Computed values

compound & space group & system & method & remark & result \\
\hline
one F atom replacing one O atom in amorphous Ga-Zn oxide (Ga:Zn atomic ratio 1:1) & - & - & HSE06 (relaxed in HSE06) & a learned potential made the glass; not checked against measurements; a lower hop is often missed; one hop doesn't show how mobile it is & standard deviation over sites of the lowest single-hop barrier (charge +1, F moves to another place) 0.44 eV \\
fluorinated m-HfO$_{2}$($\bar{1}$11) with 18.3 F/nm² & - & ligand transfer F* + CCl4 → Cl* + CFCl3, which hands Cl to a top Hf atom (originally bonded to 5 F and 3 O), 1.31 nm^2 surface supercell & r²SCAN+rVV10 & not checked against measurements; the starting site has a lower form; the surface is metastable, as it has a lower form & adsorption energy before reaction (negative if bound) -0.47 eV; reaction energy (from the separated reactants to the adsorbed products, before desorption) 0.41 eV; reaction energy (from the separated reactants to the separated products, in the surface's lowest form found) 0.16 eV \\
tetragonal BaTiO3 & P4mm & Er on Ba's site, with chemical potentials relative to the elements of 0 eV for Er and 0 eV for Ba & r²SCAN with HSE06 band edges & the perfect host is probably unstable at 0 K; the guest's 4f shell is frozen; not checked against measurements & formation energy with Fermi level at valence band top (charge +1) -3.43 eV; formation energy with Fermi level in mid gap -1.78 eV \\
reaction Ru(EtCp)2* → Ru(EtCp)* + (EtCp)* on Al-terminated RuAl(100) precovered with 1.9 CH3CH(CH2)CH3 per nm² & - & cell cross-section 1.61 nm^2 & harmonic transition-state theory on r²SCAN+rVV10//rev-vdW-DF2 & the same calculation in rev-vdW-DF2 missed its lab check on clean surfaces' barriers; the path may rise further; only an estimate, as no saddle converged; may be too fast, as any rise to the separated fragments isn't counted & log10 of the forward rate constant in s⁻¹ (200 °C) -16.8; log10 of the forward rate constant in s⁻¹ (300 °C) -11.8; log10 of the forward rate constant in s⁻¹ (400 °C) -8.2; log10 of the reaction probability per collision from the gas (300 °C, if the layer doesn't block it) -19.4 \\